First-principles data

Calculations on Ba₂CeS₄ in Pbam with r²SCAN+rVV10 yield a mean Bader basin volume (Ba) of 27.2 Å³, a mean Bader basin volume (Ce) of 19.0 Å³ and a mean Bader basin volume (S) of 33.0 Å³.
Calculations on C₆H₁₆Cl₆HfN₂S₂ in P2₁/c with r²SCAN+rVV10 yield a mean Bader basin volume (N) of 11.0 Å³, a mean Bader basin volume (H) of 5.7 Å³, a mean Bader basin volume (Hf) of 11.4 Å³, a mean Bader basin volume (C) of 9.3 Å³, a mean Bader basin volume (S) of 27.2 Å³ and a mean Bader basin volume (Cl) of 32.1 Å³.
With r²SCAN+rVV10, we obtain for Ba₂AmS₆ in P4₂/nmc a mean Bader basin volume (Ba) of 26.1 Å³, a mean Bader basin volume (Am) of 17.9 Å³ and a mean Bader basin volume (S) of 27.0 Å³.
With DFT-r2SCAN, we obtain for VNi₆Zn₅ in Cmmm a mean Bader basin volume (V) of 9.5 Å³, a mean Bader basin volume (Ni) of 12.3 Å³ and a mean Bader basin volume (Zn) of 11.3 Å³.
With DFT-r2SCAN, we obtain for BaRu₂C₂ in Fddd a mean Bader basin volume (Ba) of 21.7 Å³, a mean Bader basin volume (Ru) of 15.0 Å³ and a mean Bader basin volume (C) of 11.1 Å³.
With r²SCAN+rVV10, we obtain for mercuric amidochloride (Hg(NH₂)Cl) in Pmma a mean Bader basin volume (Hg) of 22.9 Å³, a mean Bader basin volume (N) of 14.3 Å³, a mean Bader basin volume (H) of 3.2 Å³ and a mean Bader basin volume (Cl) of 31.0 Å³.
With r²SCAN+rVV10, we obtain for ytterbium(II) bromide (YbBr₂) in Pnnm a mean Bader basin volume (Yb) of 17.1 Å³ and a mean Bader basin volume (Br) of 38.9 Å³.
With r²SCAN+rVV10, we obtain for C₁₂H₁₂Br₂CdN₂ in C2/c a mean Bader basin volume (N) of 13.9 Å³, a mean Bader basin volume (H) of 6.8 Å³, a mean Bader basin volume (Cd) of 16.6 Å³, a mean Bader basin volume (C) of 9.8 Å³ and a mean Bader basin volume (Br) of 38.9 Å³.
With DFT-r2SCAN, we obtain for zinc pyrovanadate (Zn₂V₂O₇) in P1̄ a mean Bader basin volume (Zn) of 9.7 Å³, a mean Bader basin volume (V) of 7.2 Å³ and a mean Bader basin volume (O) of 14.6 Å³.
Calculations on Sc2VRu5Si2 in P4/mbm with DFT-r2SCAN yield a mean Bader basin volume (Sc) of 10.3 Å³, a mean Bader basin volume (V) of 9.9 Å³, a mean Bader basin volume (Ru) of 19.3 Å³ and a mean Bader basin volume (Si) of 10.0 Å³.
Calculations on TlCl₄ in C2/m with r²SCAN+rVV10 yield a mean Bader basin volume (Tl) of 17.6 Å³ and a mean Bader basin volume (Cl) of 30.7 Å³.
With r²SCAN+rVV10, we obtain for Y₂ScIn₃Te₆ in C2/m a mean Bader basin volume (Y) of 16.6 Å³, a mean Bader basin volume (Sc) of 12.3 Å³, a mean Bader basin volume (In) of 29.0 Å³ and a mean Bader basin volume (Te) of 42.3 Å³.
With r²SCAN+rVV10, we obtain for AuBi in P63/mmc a mean Bader basin volume (Au) of 23.5 Å³ and a mean Bader basin volume (Bi) of 26.9 Å³.
Calculations on rubidium germanide (RbGe) in P4̄3n with DFT-r2SCAN yield a mean Bader basin volume (Rb) of 32.5 Å³ and a mean Bader basin volume (Ge) of 39.9 Å³.
Calculations on Pb3Zn3V2TeO14 in P321 with DFT-r2SCAN yield a mean Bader basin volume (Pb) of 23.5 Å³, a mean Bader basin volume (Zn) of 10.3 Å³, a mean Bader basin volume (V) of 7.6 Å³, a mean Bader basin volume (Te) of 8.4 Å³ and a mean Bader basin volume (O) of 15.0 Å³.
Calculations on Ba₃InGa₂O₈ in C2/m with DFT-r2SCAN yield a mean Bader basin volume (Ba) of 23.9 Å³, a mean Bader basin volume (In) of 11.2 Å³, a mean Bader basin volume (Ga) of 8.7 Å³ and a mean Bader basin volume (O) of 15.1 Å³.
With r²SCAN+rVV10, we obtain for AlSb₂S₄Cl in C2/m a mean Bader basin volume (Al) of 4.8 Å³, a mean Bader basin volume (Sb) of 22.0 Å³, a mean Bader basin volume (S) of 25.4 Å³ and a mean Bader basin volume (Cl) of 30.0 Å³.
With DFT-r2SCAN, we obtain for GdRh₂ in Fd3̄m a mean Bader basin volume (Gd) of 16.4 Å³ and a mean Bader basin volume (Rh) of 18.4 Å³.
With DFT-r2SCAN, we obtain for Mn₂FeCuN in P4/mmm a mean Bader basin volume (Mn) of 11.1 Å³, a mean Bader basin volume (Fe) of 11.5 Å³, a mean Bader basin volume (Cu) of 15.5 Å³ and a mean Bader basin volume (N) of 9.1 Å³.
With DFT-r2SCAN, we obtain for VNi₆Pt in P6̄m2 a mean Bader basin volume (V) of 9.5 Å³, a mean Bader basin volume (Ni) of 10.9 Å³ and a mean Bader basin volume (Pt) of 16.1 Å³.
Calculations on CaRhPdSn₂ in P4/nmm with DFT-r2SCAN yield a mean Bader basin volume (Ca) of 14.8 Å³, a mean Bader basin volume (Rh) of 22.3 Å³, a mean Bader basin volume (Pd) of 25.2 Å³ and a mean Bader basin volume (Sn) of 23.0 Å³.
With DFT-r2SCAN, we obtain for Ta₃Nb₄Co₆ in R3̄m a mean Bader basin volume (Ta) of 15.5 Å³, a mean Bader basin volume (Nb) of 14.9 Å³ and a mean Bader basin volume (Co) of 13.3 Å³.
With DFT-r2SCAN, we obtain for Ta₆MnGa₂ in P6̄2m a mean Bader basin volume (Ta) of 16.5 Å³, a mean Bader basin volume (Mn) of 14.8 Å³ and a mean Bader basin volume (Ga) of 17.3 Å³.
With DFT-r2SCAN, we obtain for Mg₅Au₂Bi₂ in Cmce a mean Bader basin volume (Mg) of 7.1 Å³, a mean Bader basin volume (Au) of 37.1 Å³ and a mean Bader basin volume (Bi) of 48.2 Å³.
Calculations on PdTeBrCl in P1̄ with r²SCAN+rVV10 yield a mean Bader basin volume (Pd) of 18.3 Å³, a mean Bader basin volume (Te) of 24.7 Å³, a mean Bader basin volume (Br) of 29.5 Å³ and a mean Bader basin volume (Cl) of 29.4 Å³.
With DFT-r2SCAN, we obtain for PrCo₄B in P6/mmm a mean Bader basin volume (Pr) of 17.8 Å³, a mean Bader basin volume (Co) of 12.8 Å³ and a mean Bader basin volume (B) of 8.5 Å³.
With r²SCAN+rVV10, we obtain for HgCdPBr in Pmma a mean Bader basin volume (Hg) of 28.5 Å³, a mean Bader basin volume (Cd) of 22.4 Å³, a mean Bader basin volume (P) of 27.2 Å³ and a mean Bader basin volume (Br) of 37.2 Å³.
Calculations on Ga₃Se₄ in P4̄3m with r²SCAN+rVV10 yield a mean Bader basin volume (Ga) of 16.2 Å³ and a mean Bader basin volume (Se) of 32.1 Å³.
Calculations on CaLa₄Y₁₅ in P4/mmm with DFT-r2SCAN yield a mean Bader basin volume (Ca) of 18.3 Å³, a mean Bader basin volume (La) of 38.0 Å³ and a mean Bader basin volume (Y) of 34.8 Å³.
Calculations on Mg2Ir3P in R-3m with DFT-r2SCAN yield a mean Bader basin volume (Mg) of 5.6 Å³, a mean Bader basin volume (Ir) of 22.2 Å³ and a mean Bader basin volume (P) of 13.4 Å³.
With DFT-r2SCAN, we obtain for VFeIrZn in F4̄3m a mean Bader basin volume (V) of 9.5 Å³, a mean Bader basin volume (Fe) of 11.8 Å³, a mean Bader basin volume (Ir) of 20.0 Å³ and a mean Bader basin volume (Zn) of 10.8 Å³.
With DFT-r2SCAN, we obtain for Ca₃Ni₈Cu in R3m a mean Bader basin volume (Ca) of 12.0 Å³, a mean Bader basin volume (Ni) of 14.8 Å³ and a mean Bader basin volume (Cu) of 14.8 Å³.